Q: What does DFT-HSE06 give for SrPdZnGa$_{2}$(100) surface (space group I$\bar{4}$m2) (4.4 Å thick layer)?
A: The work function φ is 3.29 eV.

Q: What does DFT-PBEsol give for a Va$_\text{Cl}^{0}$ center in BaPbCl$_{4}$ (space group P4/mmm) (24-site supercell) (remark: doubtful: the cell isn't fully relaxed)?
A: The net magnetic moment of the simulation cell (spin only) is 0.481 μ_B and the largest local magnetic moment (spin contribution) is 0.051 μ_B.

Task: estimate the PET-OMAD-S (machine-learned potential) result for PtPd$_{2}$Cu(001) surface (space group Cmcm) (7.6 Å thick layer).
Answer: E$_{surf}$ 1.84 J/m2

Q: What does DFT (LDA) give for a two-dimensional (2D) nanosheet of Ti$_{2}$MnTe$_{6}$ (space group C2/m) (2 ML)?
A: The net spin moment is 0.34 μB per atom.

Q: What does DFT-r2SCAN give for the (010) surface of NbMo5 (space group C2/m) (8.9 Å film)?
A: The work function φ is 4.56 eV.

Q: What does MACE-MPA-0 (machine-learned potential) give for WTiC$_{2}$ (space group P31m)?
A: The enthalpy of formation is -0.04 eV/atom.

Q: What does DFT-PBEsol give for LiMgH$_{3}$ (space group R$\bar{3}$)?
A: The volume is 9.4 Å³ per atom.

Q: What does MACE-MPA-0 (machine-learned potential) give for Ba$_{3}$IrO$_{6}$ (space group C2/m) (remark: not the ground state; without LO-TO splitting)?
A: The highest optical phonon frequency at Γ is 657 cm-1.

Q: What does HSE03 give for Zr$_{4}$TiIn$_{3}$(100) surface (space group I4/mmm) (10.8 Å thick layer) (remark: doubtful: it includes the strain energy of another functional's geometry)?
A: The E$_{surf}$ is 1.48 J/m2.

Q: What does r²SCAN+rVV10 give for CdSnZn$_{2}$Te$_{4}$(100) surface (space group I$\bar{4}$) (13.0 Å thick layer) (remark: doubtful: the cells may differ in a second way, such as a distortion that only some of them made, so their differences needn't come from the stated change)?
A: The ionisation energy is 5.14 eV.

Q: What does DFT-r2SCAN give for the (010) surface of CuAlSSe (space group Cc) (7.6 Å film)?
A: The electron affinity is 3.64 eV.

Task: estimate the DFT-HSE06 result for an As$_\text{Sn}$ center in K$_{2}$NbSnO$_{6}$ (space group Fm$\bar{3}$m) (site fraction 1/4).
Answer: electronic density of states near the Fermi level (within about 0.4 eV) 0.325 states/eV per atom

Task: estimate the DFT-HSE06 result for a Cd$_\text{Ga}$ center (next to 1 In, 1 S and 2 Se) in a sheet of ordered In$_{0.75}$Ga$_{0.25}$Se$_{0.75}$S$_{0.25}$ (site fraction 1/4) (remark: doubtful).
Answer: ionisation energy 6.25 eV

Q: What does optPBE-vdW give for a Va$_\text{As}^{0}$ center (site 3 of 3) in Al$_{6}$PAs$_{5}$ (space group C2) (48-site supercell)?
A: The net magnetic moment of the simulation cell (spin only) is 0.984 μ_B and the largest local magnetic moment (spin contribution) is 0.047 μ_B.

Q: What does HISS give for GaAlNAs(100) surface (space group Pmn2$_{1}$) (8.7 Å thick layer)?
A: The electron affinity is 3.50 eV.

Task: estimate the HSE06+BSE result for andalusite-type Al$_{2}$GeO$_{5}$.
Answer: reflectance (589 nm) 7.461 % and n at 589 nm 1.752

Task: estimate the DFT (LDA) result for a Va$_\text{Si}^{0}$ center (next to 4 Ge) in Si$_{4}$CGe$_{3}$ (space group P$\bar{4}$m2) (64-site supercell).
Answer: electronic density of states near the Fermi level (within about 0.4 eV) 0.111 states/eV per atom

Task: estimate the DFT-PBEsol result for Sr$_{6}$Rh$_{2}$Ag (space group P$\bar{3}$1m).
Answer: electronic density of states near the Fermi level (within about 0.2 eV) 0.585 states/eV per atom

Task: estimate the DFT-HSE06 result for orthorhombic EuI$_{2}$(001) surface (space group Pbca) (8.1 Å thick layer).
Answer: electron affinity 1.76 eV

Q: What does DFT-PBEsol give for a neutral Rb vacancy in Rb2TeO2F4 (space group I4/m) (36-atom cell)?
A: The computed largest energy gap near the Fermi level is 3.321 eV and the computed E$_{LUMO}$ − E$_{HOMO}$ is 0.000 eV.

Task: estimate the DFT-PBEsol result for CaNi$_{2}$Ga$_{2}$(100) surface (space group P4/nmm) (6.2 Å thick layer).
Answer: computed band gap 0.00 eV

Q: What does DFT-r2SCAN give for Ru$_{2}$CoAl$_{2}$(001) surface (space group I4/mmm) (7.0 Å thick layer)?
A: The E$_{surf}$ is 1.35 J/m2.

Task: estimate the DFT (LDA) result for Cu$_{5}$Sb(010) surface (space group C2/m) (7.5 Å thick layer).
Answer: work function φ 4.70 eV

Q: What does r²SCAN+rVV10 give for a neutral Zn vacancy (site 4 of 5) in Zn8S4Se3Te (space group Pmm2) (32-atom cell, from the pure elements) (remark: doubtful: it includes the strain energy of another functional's geometry)?
A: The formation enthalpy is 3.88 eV.